Simulation summary

oxygen vacancy occupied by one hydrogen atom in low-density amorphous InGaZnO₄ (ρ = 5.24 g/cm³), mean over 5 sites with 1 In + 1 Ga + 1 Zn around the site by HSE (remark: a learned potential made the glass; not checked against measurements; leaves out levels buried in the valence band; some of its traps are shallow in r2SCAN, and may ionise in a larger cell) -> filled KS defect level vs. CBM, q = -1 -0.85 eV